Calculated properties

1. α-quartz SiO2 (space group P3221), Al on Si's site next to N on O's site, in its lowest form at each charge: DFT-HSE06 (remark: depends on the cell's size; its two charges lie on unlike sites or axes; not checked against measurements) dε(+1/0)/dP, referenced to the VBM 170 meV/GPa, shift per unit pressure of the (+1/0) trap depth measured from the conduction band edge, EC − ET -65 meV/GPa
2. hexagonal GaN, Ca(Ga)–Mn(Ga) pair, charge 0, spin 3/2, about Cs symmetry, nucleus: Ga with 4 N at 1.93 to 1.95 Å, 3.23 Å from the atom with the most spin, mean of 2 alike: DD-PBE0 on HSE06 geometries spin density integrated over the atom's Voronoi cell 0.014 electrons
3. elementary step N2H4* → NH2NH* + H* on Ir(211) precovered with 1.6 cyclopentadienyl groups per nm², periodic surface cell of 1.82 square nanometres: harmonic transition-state theory on r²SCAN+rVV10//rev-vdW-DF2 (remark: the same calculation in rev-vdW-DF2 missed its lab check on clean surfaces' barriers) log10(k1/s⁻¹), forward step, T = 200 °C 8.1, log10(k1/s⁻¹), forward step, T = 300 °C 8.9, log10(k1/s⁻¹), forward step, T = 400 °C 9.5, log10 of the reverse rate constant in s⁻¹ at 300 °C, per site at unit coverages 0.5
4. Si(111) with a single bromine atom chemisorbed on each first-layer silicon atom, etch step (*Si)3SiBr + H2O(g) → (*Si)2SiBr(OH) + *SiH (H2O breaking the Si-Si back bond), lateral cell size: 1.15 nm²: HSE06-D3(BJ)//r²SCAN+rVV10 with a CCSD(T) cluster correction (remark: r2SCAN+rVV10 missed its lab check on barriers; a higher saddle may lie on the way) reaction barrier measured from the adsorbed initial state 3.05 eV, overall energy barrier (largest rise from any state to a later one) 3.05 eV
5. initially bare tetragonal SrTiO3(001), SrO-ended, after adsorbing 2.5 HCl per nm², removal of one surface atom as H2O(g), 1.21 nm² cell: r²SCAN+rVV10 (remark: not checked against measurements; an upper bound) E_rem, lowest value among the sites found, any ligands sourced from the surface 1.36 eV
6. uncovered (110) face of molybdenum, band of the umbrella of CH3 bonded to Al (one mode per cell) at the reacting site after the step AlHMe2 → AlMe2* + H*, slab model with a cell area of 1.1 nm²: DFT-PBEsol (remark: such values missed their lab check in r2SCAN+rVV10; the product may have lower forms) harmonic frequency 1128 cm-1
7. amorphous In-Ga oxide (In:Ga = 1:5), O atom (bonded to 2 In and 1 Ga at 1.90 to 2.21 Å), defect-free, quenched sample 5: HSE06 on r²SCAN geometries (remark: such values missed their lab check; a learned potential made the glass; the sign means little, as η is near 1) ¹⁷O quadrupolar coupling constant C_Q 5.52 MHz
8. Si-Si bond cleavage in Si(SiH3)(OH)2-SiH3 (a cluster model of silicon) by F⁻ in aqueous solution, 1 M etchant, no further explicit water, associative path: ωB97M-V/SMD//B3LYP-D4 (remark: this method missed its lab check; with so few waters the separated reactants lie too high, so the etchant seems too reactive) electronic energy of the entrance-channel complex relative to the separated-reactant asymptote -58.6 kJ/mol, Eel(TS1, Si-F formation) − Eel(separated reactants) -55.5 kJ/mol, electronic energy of INT1 (adduct) relative to the isolated reactants -85.2 kJ/mol, electronic energy of the second transition state (Si–Si bond breaking) with respect to the isolated reactants -72.9 kJ/mol, electronic energy of IM2 (bond cleaved, new group attached to the centre) with respect to the isolated reactants -74.7 kJ/mol, ΔEel of the H-transfer transition state TS3 vs. separated reactants -63.2 kJ/mol
9. silicon dangling bond with one oxygen and two silicon neighbors close to the interface of a HfO2/SiO2 bilayer on Si(001) (model 2), 0.5 Å into the Si from interface 1, the upper (001) face of Si against SiO2, total charge 0, reaction: Si• + H2O → Si-OH + H: DFT-HSE06 (remark: one path at one site in one model; the released atom ends up bonded, not free; not checked against measurements) barrier for the forward reaction 0.44 eV, reverse barrier 2.07 eV, reaction energy (negative = exothermic) -1.63 eV
10. reaction Si2H6* → 2 SiH3* on Si-terminated tetragonal MoSi2(112) precovered with 2.4 (CH3)3CN per nm², periodic surface cell of 1.65 square nanometres: r²SCAN+rVV10//rev-vdW-DF2 (remark: not checked against measurements) reaction energy relative to isolated adsorbed species, without coadsorbate interactions -0.87 eV
11. wurtzite CdSe (P63mc) with Al on 1.39% of the Cd sites (2.4×10²⁰ cm⁻³), periodic array of neutral dopants, at the undoped r2SCAN+rVV10 lattice, no spin-orbit coupling: TASK on r²SCAN geometries (remark: not checked against measurements) electron Fermi energy (EF − Ec) with the donors replaced by host atoms and their electrons compensated by jellium 0.687 eV
12. bare Ag(111), ordered monolayer of the sulfonic acid C6H6O3S (R-SO3H → RSO3* + ½ H2, R = phenyl), 3.97 molecules per nm², 2 per cell: BEEF-vdW on rev-vdW-DF2 geometries (remark: not checked against measurements) monolayer formation energy per molecule from the uncoated substrate and the vapor (negative values favorable) -0.82 eV, work function of the bare surface 4.67 eV
13. non-crystalline In–Ga–Zn oxide with [In]:[Ga]:[Zn] = 2:1:3, O atom (bonded to 1 In and 2 Zn; 3.73 Å from the defect) at interstitial H (charge -1; as a hydroxyl; nearest metals Zn at 2.5 Å, In at 2.5 Å, Zn at 2.5 Å, Zn at 2.6 Å and In at 2.7 Å): HSE06 on r²SCAN geometries (remark: such values missed their lab check; a learned potential made the glass; it may ionize in a larger cell; metals trap two of the electrons, and in HSE06 such forms are almost never as stable as charge +1) ¹⁷O quadrupolar coupling constant C_Q 4.51 MHz
14. melt-quenched amorphous InGaZnO4 (quench rate 3 K/ps), H atom (neighbours Zn at 1.52 Å (which has 3 O), Zn at 2.11 Å (4 O); nearest O at 2.14 and 2.54 Å) at an O vacancy with one H 2.8 Å away (charge 0; as H on metal; the missing O was bonded to 1 Ga and 3 Zn; the metals nearest to the vacant site are Zn at 1.9 Å, In at 2.2 Å, Zn at 2.6 Å, Zn at 2.7 Å and Zn at 3.1 Å): DFT-r2SCAN (remark: a learned potential made the glass; it may ionize in a larger cell; this form is never the stable one in HSE06) s-orbital spin population in the atom's PAW sphere 0.011 electrons
15. decomposition of RhCl3* to RhCl2* + Cl* over Al/Rh-terminated RhAl(110) in the presence of coadsorbed CH3 (7.9 nm⁻²), periodic surface cell of 1.01 square nanometres: harmonic transition-state theory on rev-vdW-DF2 (remark: this method missed its lab check on clean surfaces' barriers; any barrier to entering the layer is left out; may be too fast, as any rise to the separated fragments isn't counted) log10(reaction probability per collision from the gas) at 300 °C, site blocking by the layer ignored 0.0
16. TaN (space group P-6m2), (10-10) cleavage with Re replacing Ta atoms at the fracture plane, WC structure type, 2.95 Re/nm² = 1 per 4 primitive 2D cells, no net cell charge, interplanar spacing at the cut 1.70 Å, terminations N and Ta on the two faces: DFT-r2SCAN (remark: r2SCAN probably overstates the clean faces' magnetism) unrelaxed E_sep (opening δ = 2.2 Å) 5.473 J/m2, rigid separation energy in the large-separation limit 5.703 J/m2
17. amorphous GaZnO_x (Ga/Zn = 1/5), H atom (neighbours Ga at 1.62 Å (which has 3 O), Zn at 1.90 Å (3 O); nearest O at 2.78 and 2.78 Å) at an O vacancy holding one H (charge -1; as H on metal; the missing O was bonded to 2 Ga and 1 Zn; nearest metals Ga at 1.6 Å, Zn at 2.0 Å, Ga at 2.9 Å, Zn at 3.0 Å and Zn at 3.3 Å): LAK on r²SCAN geometries (remark: such values missed their lab check, which had only other elements; a learned potential made the glass; metals trap two of the electrons, and in HSE06 such forms are almost never as stable as charge +1) ²H C_Q 0.066 MHz, quadrupolar asymmetry 0.28
18. hydroxylated α-Al2O3(1-102), with 4.1 terminal OH and 4.1 bridging OH per nm², surface Al atom (bonded to 5 O, and to F of the adsorbate; 1.6 Å below the adsorbate-free surface's top heavy atom) beside reacted HF (split into F (on Al) and H (on O)), coverage 0.82 per nm²: r²SCAN+rVV10 (remark: other products may be lower) min. Al-O bond distance 1.87 Å, d_max(Al–O) 2.04 Å, Al(surface)-F(adsorbate) bond distance 1.75 Å
19. (111) facet of In2O3 in the bixbyite structure, hydroxylated to 3.4 bridging OH per nm², O atom (in C2F3O2; bonded to C, and to In of the surface; one of 2 alike) of the adsorbed product of the step OH* + CF3COOH → O2CCF3* + H2O, adsorption density 0.56 nm⁻²: PBEsol ΔSCF on r²SCAN+rVV10 geometries (remark: its lab check passed, but had no case like this; the product may have lower forms) O 1s binding energy (referenced to the vacuum level of the adsorbate-free surface, calibrated to one measured line) 536.67 eV, O 1s BE shift from the substrate signal 2.62 eV
20. EtSH adsorbed on bare Cu(110), coverage 0.93 per nm², intact: r²SCAN+rVV10 surface distortion energy 0.05 eV, molecular deformation energy on adsorption 0.02 eV, interaction energy between the distorted adsorbate and distorted surface -1.30 eV, non-local van der Waals contribution to the adsorption energy -0.34 eV
21. thermal ALD of Ru on Ru(0001) from Ru(CH2CHCHCH2)(PhEt), then H2O, doses: 10 Pa for 2 s then 100 Pa for 10 s, with 5 s purges, PhEt: ethylbenzene: a mean-field microkinetic model on rev-vdW-DF2 (worse than guessing on published processes) (remark: this model missed its lab check; the precursor already loosens a ligand as it lands; the model has no sink for the precursor's carbon, so any that stays limits growth; self-limited growth; the cycles swing, perhaps falsely, and their mean is taken) net growth per cycle (GPC) of Ru at 300 °C 0.80 atoms/nm²
22. amorphous InGaO_x (In/Ga = 1/2), In atom (neighbours O at 2.08, 2.10, 2.14, 2.17 and 2.34 Å; nearest metal Ga at 2.98 Å; 2.14 Å from the defect) at an O vacancy (charge +2; the missing O was bonded to 2 In and 1 Ga; nearest metals Ga at 2.0 Å, In at 2.1 Å, In at 2.5 Å, In at 3.0 Å and In at 3.2 Å): LAK on r²SCAN geometries (remark: such values missed their lab check, which had only other elements; a learned potential made the glass) ¹¹⁵In quadrupolar coupling constant C_Q 305 MHz, quadrupolar asymmetry 0.24
23. the gas-phase oxidative addition Ru(CH2CHCH2)2 + CH4 → RuH(CH2CHCH2)2(CH3): transition-state theory with Eckart tunneling on ωB97M-V//ωB97X-D3(BJ) (remark: this method missed its lab check on rates; may be far slower at low pressure) log₁₀ of the rate coefficient in cm³ molecule⁻¹ s⁻¹ at 100 °C in the high-pressure limit -17.8, log₁₀ of the rate coefficient in cm³ molecule⁻¹ s⁻¹ at 200 °C in the high-pressure limit -16.8, log₁₀ of the rate coefficient in cm³ molecule⁻¹ s⁻¹ at 300 °C in the high-pressure limit -16.1, log₁₀ of the rate coefficient in cm³ molecule⁻¹ s⁻¹ at 400 °C in the high-pressure limit -15.6
24. wurtzite AlN, Hf(Al)–Ti(Al) pair, charge -1, spin 3/2, about C1 symmetry, nucleus: Al with 4 N at 1.82 to 1.91 Å, 3.12 Å from the atom with the most spin: r²SCAN on HSE06 geometries (remark: the ground state is unsure; the isotropic part lacks core polarization) isotropic ²⁷Al HFCC 13.4 MHz, ²⁷Al dipolar hyperfine coupling b (A∥ = a_iso + 2b) 0.76 MHz
25. clean Ge(100)-p(2×2) with buckled dimers, Co atom (bonded to 5 C and Co) of intact adsorbed dicobalt hexacarbonyl tert-butylacetylene, adsorption density 0.78 nm⁻²: PBEsol ΔSCF on r²SCAN+rVV10 geometries (remark: not checked against measurements; partly dissociated, with a bond stretched by over 18%; less sure for a transition metal in a compound) core-level Co 2p3/2 binding-energy shift (relative to Co bonded to 5 C and Co in gaseous CCTBA) -1.48 eV
26. IrSi (space group Pnma), Be(i) defect: DFT-r2SCAN q_Bader(Be) 1.63 e, Be site moment, m(Be) 0 μB, defect relaxation volume 6.6 Å3, shortest Be-Si interatomic distance 2.19 Å, shortest Be-Ir interatomic distance 2.37 Å
27. monoclinic ZrO2, Cl(O)–Sc(Zr) pair, charge +1, spin 1/2, on the O site with 3 Zr at a mean 2.09 Å, about C1 symmetry, nucleus: Zr with 6 O at 2.03 to 2.28 Å and 1 Cl at 2.54 Å, 4.92 Å from the atom with the most spin: r²SCAN on HSE06 geometries (remark: this charge is never the stable one; the isotropic part is numerically unsure by about 3 MHz; the isotropic part lacks core polarization; in a test radical the isotropic part was over 25% off the all-electron value) isotropic hyperfine parameter a for zirconium-91 -9.54 MHz
28. amorphous InZnO_x (In/Zn = 1/3), O atom (bonded to 1 In and 3 Zn; 3.00 Å from the defect) at interstitial H (charge -1; as H on metal; nearest metals Zn at 1.6 Å, Zn at 1.7 Å, Zn at 2.8 Å, Zn at 3.1 Å and Zn at 3.2 Å): DFT-r2SCAN (remark: not checked against measurements; a learned potential made the glass; usually not the lowest form at this charge; includes a lasting rearrangement of the glass; without the cell's charged background, about 0.2 eV higher per unit of positive charge; with the core hole its sign may differ) initial-state ΔBE(O 1s) vs. the O mean in the defect-free film 0.26 eV, initial-state ΔBE(O 1s) vs. the same atom without the defect -0.18 eV
29. dissociation of adsorbed CH3N to adsorbed CH2N and H on Sc/Si-terminated ScSi(010) (unit cell with c < a < b): harmonic transition-state theory on rev-vdW-DF2 (remark: this method missed its lab check on barriers) log10(k1/s⁻¹), forward step, T = 200 °C 7.3, log10(k1/s⁻¹), forward step, T = 300 °C 8.3, log10(k1/s⁻¹), forward step, T = 400 °C 9.0, log10 of the reverse rate constant in s⁻¹ at 300 °C, per site at unit coverages 6.6
30. tetragonal GeO2, Ga(Ge)–Si(Ge) pair, lowest-energy structure taken separately for each charge: DFT-HSE06 (remark: not checked against measurements) (0/1+) donor level above the valence band 0.03 eV, dε(+1/0)/dP, referenced to the VBM -10 meV/GPa, shift per unit pressure of the (+1/0) trap depth measured from the conduction band edge, EC − ET 62 meV/GPa
31. non-crystalline In–Ga–Zn oxide with [In]:[Ga]:[Zn] = 1:4:1, Ga atom (bonded to 4 O; 3.60 Å from the defect) at interstitial H (charge -1; as a hydroxyl; nearest metals Ga at 2.2 Å, Ga at 2.7 Å, Ga at 2.7 Å, Ga at 2.8 Å and In at 3.0 Å): DFT-r2SCAN (remark: not checked against measurements; a learned potential made the glass; metals trap two of the electrons, and in HSE06 such forms are almost never as stable as charge +1; includes a lasting rearrangement of the glass; without the cell's charged background, about 0.2 eV higher per unit of positive charge; with the core hole its sign may differ) initial-state ΔBE(Ga 1s) vs. the Ga mean in the defect-free film -0.44 eV, initial-state ΔBE(Ga 1s) vs. the same atom without the defect 0.01 eV
32. A-La2O3, Y(La)–H(i) pair, charge 0, spin 1/2, about Cs symmetry, nucleus: La with 7 O at 2.36 to 2.76 Å, 4.81 Å from the atom with the most spin, mean of 2 alike: PBEsol on HSE06 geometries (remark: this charge is never the stable one) spin density integrated over the atom's Voronoi cell 0.005 electrons